We ran hybrid DFT (HSE06) on Au2AgCuIn2 (space group C2) (remark: doubtful: it includes the strain energy of another functional's geometry) and found that its ΔHf is -0.10 eV/atom.

We ran DFT (LDA) on orthorhombic Y₂MnFe₃Al₄C₂ (space group Fmmm) (remark: doubtful: it includes the strain energy of another functional's geometry) and found that its ΔHf is -0.43 eV/atom.

When hexagonal Fe₆BSi₂ (space group P6̄2m) is calculated with hybrid DFT (HSE06), the ΔHf is -0.15 eV/atom.

We ran DFT-PBEsol on tetragonal TaNi₅Al₄ (space group P4/mmm) and found that its ΔHf is -0.58 eV/atom.

We ran hybrid DFT (HSE06) on Zn4HgSeTe4 (space group I-4) and found that its ΔHf is -0.58 eV/atom.

When Ca2LaSe3 (space group Immm) is calculated with rVV10, the ΔHf is -1.99 eV/atom.

We ran hybrid DFT (HSE06) on monoclinic SnMoTe₄ (space group Cm) (remark: doubtful: it includes the strain energy of another functional's geometry) and found that its ΔHf is -0.03 eV/atom.

We ran DFT (r2SCAN) on tetragonal In₂Pd₃Zn (space group P4/mmm) and found that its ΔHf is -0.56 eV/atom.